First-principles data

Crystal & Symmetry & Method & Result \\
\hline
Pb$_7$TeBr$_{12}$ & R-3 & r²SCAN+rVV10 & theoretical smallest direct gap 2.68 eV; theoretical SOC-corrected band gap 1.85 eV \\
CuCsPS$_4$ & I4/mcm & HSE06 & theoretical smallest direct gap 2.01 eV \\